We ran r2SCAN on Co8Si3Ge (Pm) and found that its density of states within about 0.4 eV of the Fermi energy is 0.686 states/eV per atom, its electron spin polarization in an energy window around EF is -35.77 % and its largest atomic spin magnetic moment is 1.150 Bohr magnetons. When neutral Va_{Rb} in Rb2Ag2ZrSe2Te2 (C2) (36-atom supercell, referenced to the pure elements) is calculated with r2SCAN+rVV10 (remark: doubtful: it includes the strain energy of another functional's geometry), the ΔEf is 3.32 eV. When In substituting for Cd in BaCdOSe (P63mc) (1 in 8) is calculated with DD-RSH-CAM, the theoretical occupied-unoccupied gap is 0.000 eV. We ran PBEsol+DMFT on the (10-11) surface of HfMn6Sn6 (P6/mmm) (4.1 Å film) and found that its theoretical VBM–CBM gap is 0.00 eV. When the (010) MgZr3Pt2PdAl2 surface (Amm2) (18.6 Å thin film) is calculated with BEEF-vdW, the surface energy γ is 2.00 J m⁻². When the (100) CdZn2SSe2 surface (I-4m2) (6.0 Å thin film) is calculated with HSE06, the surface energy γ is 0.39 J m⁻². When CdHgZn2S3Se (Cm) is calculated with HSE06, the volume per atom is 23.5 Å^3/atom. We ran r2SCAN-L on Ag substituting for Zn in WZn6 (Fm-3m) (1 in 24) and found that its density of states within about 0.4 eV of the Fermi energy is 0.591 states/eV per atom.